Computed values

Task: estimate the r2SCAN+U result for Nb3FeBi6O18 (space group P1, no. 1).
Answer: energy above hull (E_hull) 0.0 meV/atom, D_calc 8.12 g/cm3 and formation enthalpy with spin-orbit coupling -1.968 eV atom⁻¹